First-principles data

r2SCAN+rVV10 predicts that tetragonal P42/nmc ZrO2 co-doped with Al on 6.25% of cation sites and H on 3.12% of anion sites (unstressed, disorder represented by a single Zr30Al2O62H2 quasirandom cell) has an effective coordination number of hydrogen of 3.0 and a mean bond length at H sites of 2.137 angstrom.
r2SCAN+rVV10 predicts that the P42/nmc tetragonal polymorph of HfO2 with 1.56% of the anion sites substituted by N and 1.56% by H (Hf32O62NH supercell, zero stress) has an effective coordination number of hydrogen of 2.9 and a mean bond length at H sites of 2.132 angstrom.